Computed values

Calculations on ScSBr (Pmmn) with DFT (PBE) yield a volume per atom of 30 Å³/atom.